Calculated properties

Q: What does r²SCAN give for Fe13Co3 (Pm-3m)?
A: The maximum magnetic moment on an individual atom is 2.83 Bohr magnetons, the spontaneous magnetization is 2.51 T, the unsigned degree of spin polarisation at E$_{F}$ is 44 % and the energy of the lowest non-ferromagnetic order relative to the ferromagnetic state is 87 meV per magnetic atom.